Calculated properties

Task: estimate the DFT-PBEsol result for Sr4Po3S (Pm-3m).
Answer: ⟨ε∞⟩ 6.622, long-wavelength index of refraction (isotropic average) 2.573 and birefringence (ne − no) 0.000